Task: estimate the r2SCAN+rVV10 result for the reaction Mn* + WF6(g) → [1 W in Mn's place, with 4 F adsorbed]* + MnF2(g) at a top Mn atom (originally bonded to 5 O) on bare (100) facet of MnO (in-plane supercell area: 1.35 nm2) (remark: not checked against measurements; the new atom lies far from the old one's site).
Answer: reaction energy of the conversion -1.07 eV

Task: estimate the HSE06-D3(BJ)//r2SCAN+rVV10 result for the reaction Cu* + BBr3(g) → [1 B in Cu's place, with 2 Br adsorbed]* + CuBr(g) at a top Cu atom (originally bonded to 1 O) on bare (111) facet of Cu₂O (in-plane supercell area: 1.24 nm2) (remark: not checked against measurements; another spin state is close in energy; its electronic state is in doubt).
Answer: reaction energy of the conversion -2.61 eV

Task: estimate the ωB97M-V//r2SCAN+rVV10 result for the reaction Ti* + TaF5(g) → [1 Ta in Ti's place, with 1 F adsorbed]* + TiF4(g) at a top Ti atom (originally bonded to 5 O) on (110)-oriented rutile TiO₂ with a bare surface (in-plane supercell area: 1.15 nm2) (remark: not checked against measurements; sensitive to the slab's thickness).
Answer: reaction energy of the conversion -0.89 eV